DFT results

compound, symmetry, system, functional, remark, calculated band gap [eV], lab value
MgNi2Ga, Pm-3m, -, r²SCAN+rVV10, -, 0.0, -
orthorhombic CrPSiO, Pmc2_1, spins 90° spiral, hybrid DFT (HSE06), -, 0.0, -
monoclinic Pt2IrSi4, C2/m, on the lattice of IrPt2Ge4, SOGGA, -, 0.0, -
3R-NbS2, -, at 4 GPa, HSE06+D3(BJ), -, 0.0, "NbS2 (phase not stated) at ambient pressure: band gap = 0 eV (a metal, no gap)"
orthorhombic AgIrLa, Imma, -, HISS+SOC, -, 0.0, -
trigonal ordered Ga0.5Al0.5N, P3m1, P3m1 order with 25% unlike pairs, hybrid DFT (HSE06), -, 3.9, -
AgAlTe2, I-42d, "+3% biaxial strain in the (100) plane, other dimensions held", DFT-PBEsol, -, 0.9, unstrained AgAlTe2 (I-42d): band gap = 2.27 eV
Cu2Sc4AsPSe4, C222, -, hybrid DFT (HSE06), -, 1.4, -
trigonal ordered Zn2SnSe0.5Te2.5, P3m1, -, DFT (r2SCAN), -, 0.0, -
monoclinic SbO2IF8, P2_1/c, at 6 GPa, HSE06+D3(BJ), -, 5.0, -
rhombohedral CrMn2ZnO6, R3, -, hybrid DFT (HSE06), doubtful: the cell's symmetry or starting geometry may have kept it from a lower structure, 0.0, -
rhombohedral CTe2, R-3c, at 1 GPa, LC-ωPBE, -, 5.6, -
trigonal Rh2SrO6, P-31m, -, DFT-PBEsol, -, 0.0, -
K2Li2HfSe4, C2/m, -, hybrid DFT (HSE06), -, 1.9, -
zircon VLuO4, -, "+1% uniaxial strain along [110], other dimensions held", DFT (r2SCAN), -, 3.3, unstrained VLuO4 (I41/amd): band gap = 3.8 eV (single crystal)
TaRuPt4, F-43m, -, HISS, -, 0.0, -